First-principles data

r²SCAN on HSE06 geometries predicts that B substituting for Si in quartz (silica) in P3_221 (charge 0, spin 1/2, about C1 symmetry, nucleus: Si with 4 O at 1.61 Å, 4.14 Å from the atom with the most spin) has a Voronoi spin population of the atom of 0.001 electrons. DFT (PBEsol) gives atomic site-swapping disorder in Al2Ti in Cmmm (chemical long-range order -0.01 on a scale from 0 for random to 1 for ordered) a typical Ti–Ti nearest-neighbor distance of 2.79 Å, a typical shortest Ti–Al distance for each Ti atom of 2.75 Å and a typical Al–Al nearest-neighbor distance of 2.77 Å.